DFT results

Formula & Symmetry & Theory & Result & observed \\
\hline
LiAuIn2Te4 & I-4 & r2SCAN meta-GGA & density 5.89 g/cm³; decomposition energy (negative if stable) 25 meV per atom; energy of cohesion 2.89 eV/atom & - \\
half-Heusler LiCdP & F-43m & r2SCAN meta-GGA & density 4.42 g/cm³; decomposition energy (negative if stable) -83 meV per atom; energy of cohesion 2.58 eV/atom & - \\
3R-niobium disulphide & - & r²SCAN+D4 & density 4.35 g/cm³; N(E_F) 0.53 per eV per atom & density 4.4 g/cm³ (rhombohedral, 298 K) \\
LaTl2 & Cmmm & r2SCAN meta-GGA & density 10.15 g/cm³; decomposition energy (negative if stable) 52 meV per atom; energy of cohesion 3.15 eV/atom; N(E_F) 0.58 per eV per atom & - \\
MgNi2Be & P4/mmm & r2SCAN meta-GGA & density 5.64 g/cm³; decomposition energy (negative if stable) 70 meV per atom; energy of cohesion 3.94 eV/atom; N(E_F) 0.27 per eV per atom & - \\
Mg2FeRh5B2 & P4/mbm & r2SCAN meta-GGA & density 8.42 g/cm³; decomposition energy (negative if stable) -49 meV per atom; energy of cohesion 5.33 eV/atom; N(E_F) 0.25 per eV per atom & - \\
CaLaFeO4 & P4/nmm & r²SCAN+U & density 5.41 g/cm³; decomposition energy (negative if stable) 60 meV per atom & - \\
double half-Heusler Ti2FeNiSb2 & - & DFT (PBE) & density 7.26 g/cm³; decomposition energy (negative if stable) -154 meV per atom; energy of cohesion 4.85 eV/atom & - \\
Pb2ReO5 & Ibam & DFT (PBEsol) & density 8.93 g/cm³; N(E_F) 0.08 per eV per atom & - \\
ScNiZn & Pnma & DFT (PBE) & density 5.96 g/cm³; energy of cohesion 3.80 eV/atom; N(E_F) 0.56 per eV per atom & - \\
C3Se2Cl4 & P21/m & r²SCAN+rVV10 & density 2.93 g/cm³; decomposition energy (negative if stable) 258 meV per atom; energy of cohesion 3.79 eV/atom & - \\
ScZrVF9 & P2/m & r²SCAN+U & density 2.70 g/cm³; decomposition energy (negative if stable) 91 meV per atom; N(E_F) 0.22 per eV per atom & - \\